With DFT-PBEsol, we obtain for a (010) slab of Sr<sub>3</sub>Cu<sub>2</sub>O<sub>5</sub> (Immm) (5.9 Å thick) a surface energy of 1.1 J/m2.
With DFT (r2SCAN), we obtain for a (100) slab of SrIrNiSb<sub>2</sub> (P4/nmm) (9.1 Å thick) a surface energy of 0.8 J/m2.
With DFT (r2SCAN), we obtain for a (100) slab of VMo (P4/nmm) (12.2 Å thick) (remark: doubtful: the cells may differ in a second way, such as a distortion that only some of them made, so their differences needn't come from the stated change) a surface energy of 3.3 J/m2.
Calculations on a (100) slab of Ga<sub>2</sub>Sn<sub>2</sub>Bi (P4/mbm) (4.3 Å thick) with DFT-PBEsol yield a surface energy of 0.5 J/m2.
With HSE12s, we obtain for a (110) slab of ordered YGa<sub>0.2</sub>Al<sub>0.8</sub> (P4/mmm) (5.0 Å thick) (remark: doubtful: it includes the strain energy of another functional's geometry) a surface energy of 1.1 J/m2.
Calculations on a (101) slab of Ta<sub>2</sub>Mo<sub>3</sub> (P4/mmm) (12.5 Å thick) with hybrid DFT (HSE06) (remark: doubtful: it includes the strain energy of another functional's geometry) yield a surface energy of 3.6 J/m2.
With DFT (r2SCAN), we obtain for a (100) slab of Pt<sub>5</sub>Sn (C2/m) (4.2 Å thick) a surface energy of 2.0 J/m2.
Calculations on a (101) slab of thorium nitride chloride (ThNCl) (P4/nmm) (10.5 Å thick) with PET-MAD-S 1.6 (machine-learned potential) (remark: doubtful: the cell's symmetry or starting geometry may have kept it from a lower structure) yield a surface energy of 1.1 J/m2.
Calculations on a (0001) slab of Nb<sub>4</sub>W<sub>3</sub> (R-3m) (19.4 Å thick) with MACE-MPA-0 (machine-learned potential) yield a surface energy of 3.3 J/m2.
With r2SCAN+SOC, we obtain for a (100) slab of Nb<sub>8</sub>V<sub>2</sub>Mo (C2/m) (7.5 Å thick) (remark: doubtful: it includes the strain energy of another functional's geometry) a surface energy of 2.7 J/m2.
With DFT (r2SCAN), we obtain for a (11-20) slab of Ge<sub>6</sub>SiC (R3m) (5.7 Å thick) a surface energy of 0.8 J/m2.
Calculations on a (100) slab of SrAgZn<sub>2</sub>In (Imm2) (6.5 Å thick) with DFT-PBEsol yield a surface energy of 0.8 J/m2.
With DFT-PBEsol, we obtain for a (101) slab of AuAl (P4/nmm) (8.8 Å thick) a surface energy of 1.3 J/m2.
Calculations on a (11-20) slab of Hf<sub>2</sub>ZrNbN<sub>4</sub> (R-3m) (4.7 Å thick) with DFT-PBEsol yield a surface energy of 2.9 J/m2.
With hybrid DFT (HSE06), we obtain for a (100) slab of CoPtPdNi (I-4m2) (7.5 Å thick) (remark: doubtful: it includes the strain energy of another functional's geometry) a surface energy of 1.6 J/m2.
Calculations on a (100) slab of MnAuO<sub>3</sub> (P2<sub>1</sub>/m) (13.3 Å thick) with r2SCAN+rVV10 (remark: not the ground state; doubtful: it includes the strain energy of another functional's geometry) yield a surface energy of 1.6 J/m2.